Q: What does r²SCAN+rVV10 give for the reaction HfCp2Cl2 → Hf(C5H5)2Cl* + Cl* (opening one of the surface's Si-Si bonds; HfCp2Cl2 = dichlorobis(cyclopentadienyl)hafnium) on silicon (100) surface, 2×1 dimer reconstruction, with one hydrogen atom on each dimer atom (lateral cell area: 1.18 nm²) (remark: this method missed its lab check on barriers; a lower path may exist; the saddle may be that of another motion)?
A: The E_TS − E_IS, with the adsorbed state as initial state (IS) is 2.22 eV and the apparent activation energy relative to the separated reactants is 1.67 eV.

Q: What does rev-vdW-DF2//r²SCAN+rVV10 give for the reaction O-[C3H9Si]* + Ru(acac)3 → O-Ru(acac)2* + [C3H9Si]acac (Ru(acac)3 = tris(acetylacetonato)ruthenium) at a full inhibitor layer of (dimethylamino)trimethylsilane (bound by SiMe3(NMe2) + H* → SiC3H9* + C2H7N; 0.7 per nm²) on methyl-functionalized amorphous SiO2 (model of SiOCH) with 2.8 Si-CH3/nm² and 1.4 OH/nm² (lateral cell area: 1.45 nm²) (remark: not checked against measurements; a higher saddle may lie on the way; crowded by its periodic images; from a constrained structure, not a true saddle; one patch of a glass that a learned potential made; the slab may have a lower form)?
A: The E_TS − E_IS, with the adsorbed state as initial state (IS) is 2.91 eV.

Task: estimate the r²SCAN+rVV10 result for the etch step (*Ge)2Si(OH)2 + H2O(g) → (*Ge)Si(OH)3 + *GeH (H2O breaking the Si-Ge back bond; once the site has reacted with 1 H2O) on H/Si0.5Ge0.5(100)-(2×1) at a coverage of one H on each dimer atom (at the Si atom initially bonded to two O (1.64, 1.65 Å) and two Ge (2.38, 2.39 Å), 2.38 Å bond cleaved, 1.22 nm² surface cell) (remark: this method missed its lab check on barriers; one random arrangement of the alloy).
Answer: E(TS) − E(adsorbed reactants) 1.11 eV, E_TS (relative to separated reactants) 0.60 eV and energy barrier for the reverse reaction 1.37 eV

Q: What does r²SCAN+rVV10 give for the reaction Ru(dmbd)(CO)2* + H2 → Ru(dmbd)(CO)(H2)* + CO (with the co-reactant's H-H bond parted) on noncrystalline Al2O3 having OH at an areal density of 7.2 per nm², plus the surface species produced by Ru(dmbd)(CO)3 → Ru(dmbd)(CO)2* + CO (lateral cell area: 1.11 nm²) (remark: not checked against measurements; one patch of a glass that a learned potential made; the slab has a lower form)?
A: The E_TS − E_IS, with the adsorbed state as initial state (IS) is 1.73 eV, the apparent activation energy relative to the separated reactants is 1.63 eV, the ΔE_rxn (separated reactants → adsorbed products) is 1.09 eV, the reaction energy between isolated reactants and isolated products is 1.41 eV and the by-product desorption energy is 0.31 eV.